Computed values

Formula & Space group & System & Functional & Result \\
\hline
Gd$_{x}$Y$_{1-x}$VO$_{4}$ (x = 0.625) & No. 141 & random alloy & DFT-r2SCAN & mean separation between nearest-neighbor gadolinium and oxygen atoms 2.40 Å; mean separation between nearest-neighbor yttrium and oxygen atoms 2.38 Å \\
Nb$_{5}$Se$_{2}$Te$_{2}$ & No. 87 & random alloy & DFT-r2SCAN & mean separation between nearest-neighbor niobium and selenium atoms 2.71 Å; mean separation between nearest-neighbor niobium and tellurium atoms 2.85 Å \\
In$_{x}$Ga$_{1-x}$P (x = 0.754) & No. 216 & random alloy & r²SCAN+rVV10 & mean separation between nearest-neighbor indium and phosphorus atoms 2.54 Å; mean separation between nearest-neighbor gallium and phosphorus atoms 2.39 Å \\
LaY$_{x}$In$_{1-x}$O$_{3}$ (x = 0.875) & No. 62 & random alloy & DFT-r2SCAN & mean separation between nearest-neighbor yttrium and oxygen atoms 2.26 Å; mean separation between nearest-neighbor indium and oxygen atoms 2.20 Å \\
Gd$_{x}$Y$_{1-x}$TaO$_{4}$ (x = 0.5) & No. 15 & random alloy & DFT-r2SCAN & mean separation between nearest-neighbor gadolinium and oxygen atoms 2.39 Å; mean separation between nearest-neighbor yttrium and oxygen atoms 2.37 Å \\
AgIn$_{x}$Sc$_{1-x}$O$_{2}$ (x = 0.5) & No. 166 & random alloy & DFT-r2SCAN & mean separation between nearest-neighbor indium and oxygen atoms 2.18 Å; mean separation between nearest-neighbor scandium and oxygen atoms 2.12 Å \\
Co21Ga1.5Hf0.5B6 & Fm-3m & random alloy & DFT-r2SCAN & mean separation between nearest-neighbor cobalt and gallium atoms 2.38 Å; mean separation between nearest-neighbor cobalt and hafnium atoms 2.47 Å \\
Ti3Al0.75Ge0.25C2 & P63/mmc & random alloy & DFT-r2SCAN & mean separation between nearest-neighbor titanium and aluminum atoms 2.86 Å; mean separation between nearest-neighbor titanium and germanium atoms 2.84 Å; ⟨d$_{NN}$(Al–Al)⟩ 3.05 Å; mean separation between nearest-neighbor aluminum and germanium atoms 3.09 Å; ⟨d$_{NN}$(Ge–Ge)⟩ 3.21 Å \\
LuV$_{x}$Ni$_{1-x}$O$_{3}$ (x = 0.625) & No. 62 & random alloy & r²SCAN+U & mean separation between nearest-neighbor vanadium and oxygen atoms 1.97 Å; mean separation between nearest-neighbor nickel and oxygen atoms 2.06 Å \\
Cu$_{1-x}$Rh$_{x}$ (x = 0.746) & No. 225 & random alloy & DFT-r2SCAN & ⟨d$_{NN}$(Cu–Cu)⟩ 2.62 Å; mean separation between nearest-neighbor copper and rhodium atoms 2.66 Å; ⟨d$_{NN}$(Rh–Rh)⟩ 2.66 Å \\
Ni$_{x}$Cu$_{1-x}$WO$_{4}$ (x = 0.75) & No. 13 & random alloy & r²SCAN+U & mean separation between nearest-neighbor nickel and oxygen atoms 2.07 Å; mean separation between nearest-neighbor copper and oxygen atoms 2.07 Å \\
MoSSe & No. 160 & random alloy & r²SCAN+rVV10 & mean separation between nearest-neighbor molybdenum and sulfur atoms 2.41 Å; mean separation between nearest-neighbor molybdenum and selenium atoms 2.53 Å \\